Computed values

formula	symmetry	system	method	calculated Eg^dir [eV]
GeS2	P42/nmc	-4.5% biaxial strain in the (001) plane, other dimensions held	HSE06@PBE	2.753
RbMg₂AsSe	I4̄m2, tetragonal	ε_biax = -1.5% in the (001) plane	HSE	1.586